alpha-Al2O3 in R-3c, C on O's site next to Y on Al's site, charge -1, spin 1/2, about C1 symmetry, nucleus: O with 3 Al at 1.81 to 1.95 Å and 1 Y at 2.12 Å, 4.2 Å from the atom with the most spin | HSE06 | isotropic hyperfine parameter a for ¹⁷O -9.95 MHz | ¹⁷O anisotropic HFCC A_aniso (A∥ = A_iso + 2A_aniso) -2.75 MHz | ¹⁷O CQ 3.13 MHz | asymmetry parameter of the electric-field-gradient (EFG) tensor 0.71 | spin-up minus spin-down electron count in the atom's Voronoi cell 0.015 electrons | atomic s spin population ρs (PAW sphere) 0.001 electrons
m-HfO2, (Lu_Hf–Zr_Hf) defect complex, charge 0, spin 1/2, about C1 symmetry, nucleus: O with 2 Hf at 2.11 to 2.21 Å and 1 Lu at 2.25 Å, with the most spin | r2SCAN on HSE06 geometries (remark: in a test radical the isotropic part was over 25% off the all-electron value) | isotropic hyperfine parameter a for ¹⁷O -75.2 MHz | ¹⁷O anisotropic HFCC A_aniso (A∥ = A_iso + 2A_aniso) -96.4 MHz
ordered Hf0.5Zr0.5O2 in No. 7, Au_Hf defect, polar orthorhombic phase, Hf and Zr in alternate (001) planes, charge 0, spin 1/2, about C1 symmetry, nucleus: O with 1 Au at 2.05 Å, 1 Hf at 2.19 Å and 2 Zr at 2.20 to 2.32 Å, 2.56 Å from the atom with the most spin | HSE06 | isotropic hyperfine parameter a for ¹⁷O -11.5 MHz | ¹⁷O anisotropic HFCC A_aniso (A∥ = A_iso + 2A_aniso) -6.22 MHz | ¹⁷O CQ -6.26 MHz | asymmetry parameter of the electric-field-gradient (EFG) tensor 0.17 | spin-up minus spin-down electron count in the atom's Voronoi cell 0.032 electrons | atomic s spin population ρs (PAW sphere) 0.002 electrons
monoclinic ZrO2 in P21/c, Al on Zr's site next to a vacancy of O, charge 0, spin 1/2, on the O site with 3 Zr at a mean 2.09 Å, about C1 symmetry, nucleus: O with 1 Al at 1.85 Å and 2 Zr at 2.05 to 2.17 Å, 4.1 Å from the atom with the most spin | PBEsol on HSE06 geometries | isotropic hyperfine parameter a for ¹⁷O -8.76 MHz | ¹⁷O anisotropic HFCC A_aniso (A∥ = A_iso + 2A_aniso) -0.91 MHz | ¹⁷O CQ -1.14 MHz | spin-up minus spin-down electron count in the atom's Voronoi cell 0.021 electrons
HfSiO4 in I41/amd, La on Hf's site next to interstitial H, charge +1, spin 1/2, about C1 symmetry, nucleus: O with 1 Si at 1.60 Å, 1 Hf at 2.12 Å and 1 La at 2.40 Å, 2.41 Å from the atom with the most spin | PBEsol on HSE06 geometries (remark: the defect's images may have set the spin's place) | isotropic hyperfine parameter a for ¹⁷O -3.11 MHz | ¹⁷O anisotropic HFCC A_aniso (A∥ = A_iso + 2A_aniso) -17.1 MHz | ¹⁷O CQ 3.38 MHz | spin-up minus spin-down electron count in the atom's Voronoi cell 0.102 electrons
cubic Y2O3 in No. 206, Bi_Y defect, charge -3, spin 1/2, on the Y site with 6 O at a mean 2.28 Å, about C1 symmetry, nucleus: O with 3 Y at 2.14 to 2.26 Å, 3.26 Å from the atom with the most spin | HSE06 (remark: this charge is never the stable one) | isotropic hyperfine parameter a for ¹⁷O -9.35 MHz | ¹⁷O anisotropic HFCC A_aniso (A∥ = A_iso + 2A_aniso) -1.92 MHz | ¹⁷O CQ -1.13 MHz | asymmetry parameter of the electric-field-gradient (EFG) tensor 0.16 | spin-up minus spin-down electron count in the atom's Voronoi cell 0.019 electrons | atomic s spin population ρs (PAW sphere) 0.001 electrons
monoclinic Ga2O3, Be_Ga defect, charge 0, spin 1/2, on the Ga site with 4 O at a mean 1.84 Å, about Cs symmetry, nucleus: O with 1 Be at 1.98 Å and 2 Ga at 2.09 Å, with the most spin | PBEsol on HSE06 geometries | isotropic hyperfine parameter a for ¹⁷O -26.7 MHz | ¹⁷O anisotropic HFCC A_aniso (A∥ = A_iso + 2A_aniso) -96.7 MHz | ¹⁷O CQ -8.70 MHz | spin-up minus spin-down electron count in the atom's Voronoi cell 0.669 electrons